## Ba12V4O19 (space group C2/m)
r2SCAN+U results
magnetic polarization J: 0.11 T
spin polarization at the Fermi level: 100 %

## K3Ce3PuSe8 (space group R-3m)
r2SCAN+rVV10 results
magnetic polarization J: 0.17 T
spin polarization at the Fermi level: 100 %

## Rh12Ni3Cr (space group No. 123)
r2SCAN results
magnetic polarization J: 0.31 T
spin polarization at the Fermi level: -30 %

## La2Mn3Cu9As7 (space group P-6)
r2SCAN results
magnetic polarization J: 0.17 T
spin polarization at the Fermi level: -21 %

## TiZrHf (space group No. 187)
r2SCAN results
magnetic polarization J: 0.028 T
spin polarization at the Fermi level: 5 %

## Cs2TlUBr6 (space group Pmmn)
r2SCAN+U results
magnetic polarization J: 0.077 T

## ZrGdSb (space group No. 139)
r2SCAN+rVV10 results
magnetic polarization J: 1.19 T
spin polarization at the Fermi level: -18 %

## Ti3Br7Cl (space group No. 8)
r2SCAN+U+rVV10 results
magnetic polarization J: 0.16 T

## PtIr2Fe (space group No. 119)
r2SCAN results
magnetic polarization J: 0.77 T
spin polarization at the Fermi level: -17 %

## Ni6GeS2 (space group No. 107)
r2SCAN results
magnetic polarization J: 0.018 T
spin polarization at the Fermi level: 26 %

## V2Li6OF11 (space group No. 1)
r2SCAN+U results
magnetic polarization J: 0.18 T

## NiCoSr (space group No. 74)
r2SCAN results
magnetic polarization J: 0.38 T
spin polarization at the Fermi level: -44 %